First-principles data

optPBE-vdW run on monoclinic AsO2 (space group C2/m) finished: electron effective mass m* = 0.85 mₑ
PBEsol+D3(BJ)+SOC run on tetragonal SiSe2 (space group I4/mcm) finished: electron effective mass m* = 0.80 mₑ
HSE06+D3(BJ) run on monoclinic C10H4Br2N4S4 (space group P21/c), at a pressure of 3 GPa finished: electron effective mass m* = 1.37 mₑ
PBEsol run on rhombohedral Au3TeSe3Br (space group R3m) finished: electron effective mass m* = 0.18 mₑ
TM run on monoclinic HfTiSnS6 (space group Cm) (remark: doubtful) finished: electron effective mass m* = 0.78 mₑ
HSE06 run on triclinic CuV2O6 (space group P-1), uniaxial ε_[001] = +2%, ε⊥ = 0 (remark: doubtful) finished: electron effective mass m* = 2.34 mₑ
HSE06+D3(BJ) run on monoclinic C10H4Br4N2 (space group Cc), at a pressure of 6 GPa finished: electron effective mass m* = 1.92 mₑ
r²SCAN run on trigonal Ba3SrGe2O6 (space group P-3m1), (10-10) in-plane biaxial strain of -2% (remark: doubtful) finished: electron effective mass m* = 1.20 mₑ
PBEsol run on orthorhombic InAl2As3 (space group Imm2) finished: electron effective mass m* = 0.07 mₑ
LDA run on Cs2NaScCl6 double perovskite, (001) in-plane biaxial strain of +2% (remark: doubtful: the result may have an error that comes from the set-up or the analysis) finished: electron effective mass m* = 2.48 mₑ
GLLB-SC run on rhombohedral CdCN2 (space group R-3m), ε_biax = -2.4% in the (0001) plane, all other strains zero finished: electron effective mass m* = 0.74 mₑ
OFR2 run on half-Heusler TiPdGe finished: electron effective mass m* = 1.22 mₑ
r2SCAN+rVV10 run on ZrTiPd2Si2 (space group R3m), +2.4% biaxial strain in the (11-20) plane, other dimensions held (remark: doubtful) finished: electron effective mass m* = 1.02 mₑ
PBEsol run on trigonal In2AlP2As (space group P3m1), (0001) in-plane biaxial strain of +1.6% finished: electron effective mass m* = 0.06 mₑ
TASK run on monoclinic C22H14N2 (space group P21/c) finished: electron effective mass m* = 1.83 mₑ
HSE06 run on cubic LiNbIrTl (space group F-43m) finished: electron effective mass m* = 0.40 mₑ
r²SCAN run on tetragonal K2CdTiO4 (space group I-4) finished: electron effective mass m* = 0.69 mₑ
r²SCAN run on tetragonal LuBiO4 (space group I41/a) finished: electron effective mass m* = 0.30 mₑ
PBEsol run on LiLuNiGe (space group F-43m) finished: electron effective mass m* = 0.55 mₑ
mBEEF run on orthorhombic SnGeO4 (space group Cmmm), (100) in-plane biaxial strain of -1.2% finished: electron effective mass m* = 0.23 mₑ
SCAN run on trigonal SrRuTeO6 (space group P312) (remark: doubtful) finished: electron effective mass m* = 3.18 mₑ
r2SCAN+D3(BJ) run on triclinic C2H8ClNOGe (space group P-1) finished: electron effective mass m* = 1.08 mₑ
rev-vdW-DF2 run on rhombohedral CaAsS3 (space group R-3), at the lattice parameters of CaPS3 finished: electron effective mass m* = 0.77 mₑ
PBEsol run on Pb4CdS3Se2 (space group I4/mmm), -2.4% uniaxial strain along [001] (remark: doubtful: the gap is so narrow that the bands may be inverted) finished: electron effective mass m* = 0.19 mₑ